According to DFT-r2SCAN, monoclinic ruthenium copper silicide Ru$_2$Cu$_4$Si (Cm, No. 8) has a crystal density of 9.48 g/cm3, an energy relative to competing phases of 50 meV/atom, a cohesive energy of 4.83 eV atom⁻¹ and a DOS(E$_F$) of 0.50 per eV per atom.

According to r2SCAN+rVV10, rhombohedral magnesium indium arsenide MgIn$_2$As$_2$ (R$\bar{3}$m, No. 166) has a crystal density of 5.46 g/cm3, an energy relative to competing phases of 56 meV/atom, a cohesive energy of 3.04 eV atom⁻¹ and a DOS(E$_F$) of 0.07 per eV per atom.

At the r2SCAN+U level, orthorhombic cobalt ruthenium oxide CoRuO$_3$ (Pmn2$_1$, No. 31) shows a crystal density of 6.30 g/cm3, an energy relative to competing phases of 35 meV/atom and a DOS(E$_F$) of 0.24 per eV per atom.

At the DFT-r2SCAN level, monoclinic lithium silver nickel oxide LiAg$_6$Ni$_4$O$_{12}$ (P2/m, No. 10) shows a crystal density of 6.96 g/cm3, an energy relative to competing phases of 40 meV/atom, a cohesive energy of 3.81 eV atom⁻¹ and a DOS(E$_F$) of 0.45 per eV per atom.

According to DFT-r2SCAN, orthorhombic strontium palladium silicide SrPd$_3$Si$_5$ (Pmmn, No. 59) has a crystal density of 5.83 g/cm3, a cohesive energy of 4.59 eV atom⁻¹ and a DOS(E$_F$) of 0.267 per eV per atom.

According to DFT-r2SCAN, orthorhombic yttrium iron phosphide YFe$_5$P$_3$ (Pnma, No. 62) has a crystal density of 6.39 g/cm3, an energy relative to competing phases of 22 meV/atom, a cohesive energy of 4.80 eV atom⁻¹ and a DOS(E$_F$) of 0.46 per eV per atom.

According to DFT-r2SCAN, monoclinic gallium ruthenium oxide Ga$_2$RuO$_6$ (P2$_1$/c, No. 14) has a crystal density of 5.62 g/cm3, an energy relative to competing phases of 62 meV/atom and a cohesive energy of 4.72 eV atom⁻¹.

According to r2SCAN+rVV10, monoclinic lanthanum ruthenium fluoride LaRuF$_7$ (P2$_1$/c, No. 14) has a crystal density of 4.43 g/cm3, an energy relative to competing phases of 117 meV/atom and a cohesive energy of 4.89 eV atom⁻¹.

According to DFT-r2SCAN, orthorhombic scandium ruthenium molybdenum oxide ScRuMoO$_6$ (Cmm2, No. 35) has a crystal density of 5.55 g/cm3, an energy relative to competing phases of 85 meV/atom, a cohesive energy of 5.92 eV atom⁻¹ and a DOS(E$_F$) of 0.17 per eV per atom.

According to DFT-r2SCAN, rhombohedral MgHf$_2$Ta$_2$N$_6$H$_2$ (R$\bar{3}$m, No. 166) has a crystal density of 10.29 g/cm3 and a cohesive energy of 6.22 eV atom⁻¹.

At the DFT-r2SCAN level, YRhWO6 (P21/c) shows a crystal density of 7.39 g/cm3, an energy relative to competing phases of 3 meV/atom and a cohesive energy of 6.27 eV atom⁻¹.

According to r2SCAN+rVV10, orthorhombic tin tantalum oxide SnTa$_2$O$_7$ (Pnna, No. 52) (no spin) has a crystal density of 8.30 g/cm3 and a cohesive energy of 6.71 eV atom⁻¹.

According to r2SCAN+rVV10, monoclinic platinum sulfide Pt$_2$S$_5$ (P2$_1$/m, No. 11) (no spin) has a crystal density of 6.33 g/cm3 and a cohesive energy of 4.33 eV atom⁻¹.

According to DFT-r2SCAN, monoclinic intermetallic Fe$_5$Co$_2$Al$_7$ (P2/m, No. 10) has a crystal density of 5.70 g/cm3, an energy relative to competing phases of 40 meV/atom, a cohesive energy of 4.42 eV atom⁻¹ and a DOS(E$_F$) of 0.21 per eV per atom.

At the DFT-r2SCAN level, Fe5Ga2Al (I4/mmm) shows a crystal density of 7.35 g/cm3, an energy relative to competing phases of 91 meV/atom, a cohesive energy of 4.15 eV atom⁻¹ and a DOS(E$_F$) of 0.56 per eV per atom.

At the DFT-r2SCAN level, Cu8Bi (P21/c) shows a crystal density of 9.34 g/cm3, an energy relative to competing phases of 21 meV/atom, a cohesive energy of 3.69 eV atom⁻¹ and a DOS(E$_F$) of 0.29 per eV per atom.